[RPBE//r2SCAN+rVV10] H-terminated Si(111) with one H per top-layer Si atom, etch step (*Si)SiCl3 + HCl(g) → *SiH + SiCl4(g) (HCl breaking the last Si-Si back bond), lateral cell area of 1.15 nm² (remark: r2SCAN+rVV10 missed its lab check on barriers): intrinsic barrier from the adsorbed state = 2.25 eV, transition-state energy relative to the separated reactants = 2.31 eV, reverse barrier from the adsorbed products = 3.19 eV, Ea,overall (largest rise from any state to a later one, incl. desorption) = 2.31 eV
[RPBE//r2SCAN+rVV10] α-cristobalite SiO2(101) with 4.9 single silanols per nm², etch step (*O)2Si(OH)2 + HCOOH(g) → (*O)Si(OCHO)(OH)2 + *OH (HCOOH breaking the Si-O back bond; once the site has reacted with 1 H2O), 1.63 nm² cell (remark: r2SCAN+rVV10 missed its lab check on barriers): ΔE‡ relative to the adsorbed reactants = 1.53 eV, transition-state energy relative to the separated reactants = 1.19 eV, Ea,rev = 0.51 eV